compound & case & theory & remark & result \\
\hline
atomic nitrogen adsorbed on ruthenium (10-15) & - & rev-vdW-DF2 & this method missed its lab check & reaction energy of formation from gaseous NH3 and gaseous H2 -0.30 eV \\
H atom adsorbed on Mo(110) at a CO precoverage of 12.5 nm⁻² & A = 1.12 nm² & r²SCAN+rVV10//rev-vdW-DF2 & the same calculation in rev-vdW-DF2 missed its lab check on clean surfaces & E_form (ref. H2(g)) -0.24 eV; change in E_ads with respect to the pristine surface (positive = less strongly bound) 0.57 eV \\
SiC/Rh(111) adsorption system & - & rev-vdW-DF2 & this method missed its lab check & formation energy w.r.t. CH4(g) + SiH4(g) + H2(g) 0.37 eV \\
Al(N(CH3)2)(acac) adsorbed on Al/Co-terminated CoAl(110) & acac: acetylacetonate & RPBE//rev-vdW-DF2 & the same calculation in rev-vdW-DF2 missed its lab check & formation energy relative to Al(s), CH4(g), H2O(g), NH3(g) and H2(g) 5.78 eV \\
interstitial oxygen in amorphous InGaZnO4 & site forming a peroxide in charge state 0, one O bonded to Ga (1.91 Å) and In (2.13 Å), the other to two In (2.19 and 2.33 Å), Fermi level at the CBM, relative to ½O2 & HSE06 (relaxed in HSE06) & a learned potential made the glass; not checked against measurements, and a related check on crystals missed; one site in one model & energy required to form the defect in charge state 0 0.92 eV; energy required to form the defect in charge state -1 0.21 eV \\